Calculated properties

Compound  System  Functional  Remark  Result
Al-substituted m-phase HfO2 (P21/c) with an Al cation fraction of 6.25% and a compensating O-vacancy fraction of 1.56%  Hf30Al2O63 SQS supercell, one configuration, matched to the polar phase's (111) plane at -1% biaxial strain, own lowest-energy orientation  r2SCAN+rVV10  the monoclinic phase is strongly distorted  effective coordination number of Al 4.6; mean bond length of Al 1.865 Å; effective coordination number of Hf 6.2; mean bond length of Hf 2.109 Å; effective coordination number of O 3.1; mean bond length of O 2.092 Å
Al-doped antipolar orthorhombic Pbca Hf0.5Zr0.5O2 with 6.25% Al on the cation sites and 1.56% charge-compensating O vacancies on the O sites  Hf15Zr15Al2O63 SQS supercell, one configuration, matched to the polar phase's (001) plane at +2% biaxial strain, own lowest-energy orientation  r2SCAN+rVV10  -  effective coordination number of Al 4.8; mean bond length of Al 1.917 Å; effective coordination number of Hf 6.8; mean bond length of Hf 2.145 Å; effective coordination number of Zr 6.6; mean bond length of Zr 2.153 Å